Calculated properties

Compound; Symmetry; Case; Theory; Remark; Result; experimental value
BiInSe3; R3m; sheet, 2 layers; r²SCAN+D4; doubtful; ionization potential 5.48 eV; -
Al₄PAs₃; Cm; -; DFT-LDA; doubtful: it includes the strain energy of another functional's geometry; formation energy -0.52 eV/atom; -
BiPd intermetallic; P6₃/mmc; (101̄0)-oriented surface, 7.4 Å film; GGA-PBE; -; calculated band gap 0.00 eV; bulk BiPd (orthorhombic, Cmc21): band gap 0 eV (a metal, no gap)
HfZrGe2O8; I-4m2; -; TPSS; doubtful: it includes the strain energy of another functional's geometry; formation energy -2.58 eV/atom; -
Pb; -; (001) film, about 7 Å thick, with Bi for the outermost Pb; GGA-PBE; -; density of states within about 0.2 eV of the Fermi level 0.628 states/eV per atom; -
BeZn₂S₂Te; Imm2; -; HSE06@PBE; -; "calculated widest gap near the Fermi level 2.090 eV; calculated gap between filled and empty levels 2.090 eV"; -
TiGeSi(001) slab; C2/c; 10.8 Å film; revPBE; -; work function 3.59 eV; -
PNbS₄(100) slab; I4̄; 8.4 Å film; GGA-PBEsol; doubtful: the cells may differ in a second way, such as a distortion that only some of them made, so their differences needn't come from the stated change; "mean distance to the nearest neighbour 2.149 Å; distance between the film's outermost nuclei 7.674 Å; shortest distance between two atoms 1.923 Å"; -